Within DFT (LDA), Ruddlesden-Popper-type Sr₂ZrO₄ ((001) film at -2% biaxial strain, space group Pbca, the ideal Ruddlesden-Popper cell's axes a ≤ b, single domain at 0 K and fixed strain) (remark: not checked against measurements) is found to have a min. principal dielectric constant (static) of 14.2, an intermediate principal static dielectric constant of 22.5 and a largest eigenvalue of the static dielectric tensor of 31.0. Within DFT (LDA), anatase TiO₂ co-doped with 1 Sc on Ti and 1 Cl on O sites per 8 formula units (most stable configuration found, fully relaxed cell, monoclinic Cm, parent anatase axes with a ≤ b, monodomain, constant strain, T = 0 K) (remark: the same calculation in r2SCAN+rVV10 missed its lab check; a very soft mode makes the permittivity uncertain along one axis; functionals give different space groups; the cell is polar, so this may be a frozen ferroelectric's response) is found to have a min. principal dielectric constant (static) of 23.6, an intermediate principal static dielectric constant of 43.6 and a largest eigenvalue of the static dielectric tensor of 143. Ruddlesden-Popper-type Ba₃Zr₂O₇ (film orientation: (001), biaxial strain: 0%, SG: I4/mmm, axes: ideal RP cell, a ≤ b, T: 0 K, single domain, constant strain) was studied in r2SCAN+rVV10 with PBEsol's Born charges and ε∞ (remark: not checked against measurements; functionals give different space groups), where its min. principal dielectric constant (static) equals 23.8, its intermediate principal static dielectric constant equals 42.3 and its largest eigenvalue of the static dielectric tensor equals 42.5. Ruddlesden-Popper-type Ca₄Ti₃O₁₀ (stress-free, space group P21/c, the ideal Ruddlesden-Popper cell's axes a ≤ b, single domain at 0 K and fixed strain) was studied in r2SCAN+rVV10 with PBEsol's Born charges and ε∞ (remark: this method missed its lab check; the Ruddlesden-Popper cell can't hold tilts that may lower it), where its min. principal dielectric constant (static) equals 33.7, its intermediate principal static dielectric constant equals 157 and its largest eigenvalue of the static dielectric tensor equals 176.